Simulation summary

DFT-r2SCAN run on orthorhombic Sr2Ge finished: ρ = 4.08 g cm⁻³, energy relative to competing phases = -59 meV atom⁻¹, cohesion energy = 3.14 eV/atom
DFT-r2SCAN run on CuVO3 (space group Im-3) finished: ρ = 5.74 g cm⁻³, energy relative to competing phases = 76 meV atom⁻¹, cohesion energy = 5.26 eV/atom, D(E_F) = 0.27 per eV per atom
r2SCAN+rVV10 run on V3Te2 (space group I4/mmm) finished: ρ = 6.83 g cm⁻³, energy relative to competing phases = 247 meV atom⁻¹, cohesion energy = 4.22 eV/atom, D(E_F) = 0.42 per eV per atom
DFT-r2SCAN run on Ni2SrAs4 (space group Fddd) finished: ρ = 5.92 g cm⁻³, energy relative to competing phases = 81 meV atom⁻¹, cohesion energy = 3.73 eV/atom, D(E_F) = 0.39 per eV per atom
DFT-r2SCAN run on Fe2Ga3 (space group P-3m1) finished: ρ = 7.24 g cm⁻³, energy relative to competing phases = 9 meV atom⁻¹, cohesion energy = 3.67 eV/atom, D(E_F) = 0.30 per eV per atom
DFT-r2SCAN run on AlMg2CuSe4 (space group I-42m) finished: ρ = 3.95 g cm⁻³, energy relative to competing phases = 18 meV atom⁻¹, cohesion energy = 3.72 eV/atom
DFT-r2SCAN run on Ca5Cu6O12 (space group P2/c) finished: ρ = 4.58 g cm⁻³, energy relative to competing phases = 14 meV atom⁻¹, cohesion energy = 4.79 eV/atom
r2SCAN+U run on V8Pt2O15 (space group C2/c) finished: ρ = 6.48 g cm⁻³, energy relative to competing phases = 226 meV atom⁻¹